Simulation summary

When the (11-20) face of trigonal CdNa2STe [P3m1, No. 156] (9.1 Å slab) is calculated with DFT (PBEsol), the specific surface energy is 0.3 J m⁻².